Computed values

α-gallium(III) nitride, Mg$_{Ga}$-V$_{Ga}$ pair, total magnetization (μB): 3 for q = -1, 2 for q = -2 by DD-r²SCAN (remark: the spin is unsure; the pair isn't bound at some charges; from an extrapolated curve; such barriers missed their lab check, and real ones can be far lower) => height of the crossing point above the initial-state minimum in the configuration coordinate diagram, electron capture at q = -1 0.55 eV
4H-SiC (space group P63mc), Ga on Si's site next to a vacancy of Si, on the hexagonal site of Si and the hexagonal site of Si, net spin 2 μB at charge -1 and 3 μB at charge -2 by DD-r²SCAN (remark: the same atoms are lower as another defect; the spin is unsure; may be a broken-symmetry spin state; the pair isn't bound at some charges; such barriers missed their lab check, and real ones can be far lower) => height of the crossing point above the initial-state minimum in the configuration coordinate diagram, electron capture at q = -1 1.98 eV, Marcus-theory energy barrier to electron capture, initial charge -1 1.86 eV
β-gallia, Ca$_{Ga}$-V$_{Ga}$ pair, first Ga site 4-coordinate by O, mean 1.84 Å, second Ga site 6-coordinate by O, mean 2.00 Å, spin-only moments 0 μB (charge -2) and 1 μB (charge -3), charge -2 in a higher-lying local minimum by DFT-HSE06 (remark: one charge is never the lowest (negative U); may be a broken-symmetry spin state; the pair isn't bound at some charges; an unsure charge correction; the carrier's state changes on the way, so the curve is extrapolated; the carrier changes its orbital on the way; from an extrapolated curve; such barriers missed their lab check, and real ones can be far lower) => height of the crossing point above the initial-state minimum in the configuration coordinate diagram, electron capture at q = -2 0.25 eV
bixbyite indium sesquioxide, Co$_{In}$ center, 6-coordinate In site, mean In–O bond length 2.18 Å, spin-only moments 1 μB (charge +1) and 2 μB (charge 0), charge 0 in a higher-lying local minimum by DD-r²SCAN (remark: a lower electronic state was found; from an extrapolated curve; such barriers missed their lab check, and real ones can be far lower) => height of the crossing point above the initial-state minimum in the configuration coordinate diagram, electron capture at q = +1 0.28 eV
InGaZnO4 (space group P2/m), Mg on Zn's site next to Zn on Ga's site, with its cations ordered, net spin 1 μB at charge 0 and 0 μB at charge -1 by HISS (remark: from an extrapolated curve; such barriers missed their lab check, and real ones can be far lower) => classical thermal barrier for hole capture from the 1D configuration-coordinate model, starting charge state -1 0.00 eV
anatase TiO2 (space group I41/amd), Al on Ti's site, net spin 2 μB at charge +1 and 1 μB at charge 0 by DD-r²SCAN (remark: the same atoms are lower as another defect; the host also self-traps holes; from an extrapolated curve; such barriers missed their lab check, and real ones can be far lower) => classical thermal barrier for hole capture from the 1D configuration-coordinate model, starting charge state 0 0.02 eV, activation barrier for capture of a hole at charge 0, Marcus model 0.03 eV
alpha-quartz SiO2 (space group P3221), Mg on Si's site next to P on Si's site, net spin 1 μB at charge -2 and 0 μB at charge -3 by DFT-HSE06 (remark: one charge is never the lowest (negative U); the pair isn't bound at some charges; an unsure charge correction; one vibration describes it poorly; such barriers missed their lab check, and real ones can be far lower) => height of the crossing point above the initial-state minimum in the configuration coordinate diagram, electron capture at q = -2 0.56 eV, Marcus-theory energy barrier to electron capture, initial charge -2 0.24 eV, activation barrier for capture of a hole at charge -3, Marcus model 1.22 eV
HfO2 (space group Pca21), N on O's site, on the O site with 4 Hf neighbours at a mean 2.18 Å, net spin 0 μB at charge +5 and 1 μB at charge +4, in a metastable form at charge +5 by DFT-HSE06 (remark: it has rearranged away from the named sites; one charge is never the lowest (negative U); an unsure charge correction; a lower structure may be missing; such barriers missed their lab check, and real ones can be far lower) => classical thermal barrier for hole capture from the 1D configuration-coordinate model, starting charge state +4 0.24 eV, activation barrier for capture of a hole at charge +4, Marcus model 0.23 eV
cuprite dicopper oxide, Cl$_{O}$ center, total spin moment of 1 μB in the 0 charge state and 0 μB in the -1 charge state, with a metastable structure in the 0 charge state by HISS (remark: it has rearranged away from the named sites; one charge is never the lowest (negative U); one vibration describes it poorly; from an extrapolated curve; such barriers missed their lab check, and real ones can be far lower) => classical thermal barrier for hole capture from the 1D configuration-coordinate model, starting charge state -1 0.66 eV
bromellite (beryllia), H$_{i}$ center, total magnetization (μB): 1 for q = 0, 0 for q = -1 by DFT-HSE06 (remark: one charge is never the lowest (negative U); such barriers missed their lab check, and real ones can be far lower) => height of the crossing point above the initial-state minimum in the configuration coordinate diagram, electron capture at q = 0 0.71 eV, Marcus-theory energy barrier to electron capture, initial charge 0 0.55 eV, classical thermal barrier for hole capture from the 1D configuration-coordinate model, starting charge state -1 0.93 eV, activation barrier for capture of a hole at charge -1, Marcus model 0.53 eV
HfSiO4 (space group I41/amd), Sb on Hf's site, net spin 1 μB at charge 0 and 0 μB at charge -1 by DFT-HSE06 (remark: one charge is never the lowest (negative U); such barriers missed their lab check, and real ones can be far lower) => height of the crossing point above the initial-state minimum in the configuration coordinate diagram, electron capture at q = 0 1.59 eV, Marcus-theory energy barrier to electron capture, initial charge 0 1.82 eV, classical thermal barrier for hole capture from the 1D configuration-coordinate model, starting charge state -1 1.16 eV, activation barrier for capture of a hole at charge -1, Marcus model 0.84 eV
baddeleyite (zirconium oxide), Ni$_{Zr}$ center, total magnetization (μB): 2 for q = 0, 1 for q = -1 by HISS (remark: the same atoms are lower as another defect; a lower electronic state was found; from an extrapolated curve; such barriers missed their lab check, and real ones can be far lower) => height of the crossing point above the initial-state minimum in the configuration coordinate diagram, electron capture at q = 0 1.90 eV
zincblende SiGe (space group F$\bar{4}$3m), P$_{Ge}$-V$_{Si}$ pair, chemically ordered alloy, total spin moment of 2 μ_B in the -1 charge state and 1 μ_B in the -2 charge state by HISS (remark: the spin is unsure; from an extrapolated curve; such barriers missed their lab check, and real ones can be far lower) => height of the crossing point above the initial-state minimum in the configuration coordinate diagram, electron capture at q = -1 0.00 eV
wurtzite AlN (space group P63mc), C on N's site next to a vacancy of Al, net spin 0 μB at charge 0 and 1 μB at charge -1, in a metastable form at charge -1 by DFT-r2SCAN (remark: it has rearranged away from the named sites; one charge is never the lowest (negative U); the same atoms are lower as another defect; such barriers missed their lab check, and real ones can be far lower) => height of the crossing point above the initial-state minimum in the configuration coordinate diagram, electron capture at q = 0 0.13 eV, Marcus-theory energy barrier to electron capture, initial charge 0 0.09 eV, classical thermal barrier for hole capture from the 1D configuration-coordinate model, starting charge state -1 2.39 eV, activation barrier for capture of a hole at charge -1, Marcus model 1.83 eV
hafnium zirconate (space group Pc), W$_{Hf}$-H$_{i}$ pair, total magnetization (μB): 0 for q = +3, 1 for q = +2 by DFT-r2SCAN (remark: the pair isn't bound at some charges; the host also self-traps holes; such barriers missed their lab check, and real ones can be far lower) => classical thermal barrier for hole capture from the 1D configuration-coordinate model, starting charge state +2 0.63 eV, activation barrier for capture of a hole at charge +2, Marcus model 0.56 eV
diamond cubic elemental silicon, N$_{Si}$-Ni$_{i}$ pair, total magnetization (μB): 1 for q = 0, 0 for q = -1 by DFT-r2SCAN (remark: from an extrapolated curve; such barriers missed their lab check, and real ones can be far lower) => height of the crossing point above the initial-state minimum in the configuration coordinate diagram, electron capture at q = 0 0.28 eV, classical thermal barrier for hole capture from the 1D configuration-coordinate model, starting charge state -1 0.14 eV